Calculated properties

## a-InGaZnO4 cooled at a rate of 3 × 10¹² K/s, O atom (bonded to 1 In, 1 Ga and 1 Zn; to 1 In, 1 Ga and 2 Zn without the defect; 3.38 Å from the defect) at an O vacancy holding one H (charge +1; as H on metal; the missing O was bonded to 2 Ga and 2 Zn; nearest metals Zn at 1.6 Å, Zn at 2.2 Å, Ga at 2.3 Å, Ga at 2.6 Å and Ga at 3.5 Å)
HSE06 on r2SCAN geometries results
remark: such values missed their lab check; a learned potential made the glass
¹⁷O NMR quadrupolar coupling parameter C_Q: 3.57 MHz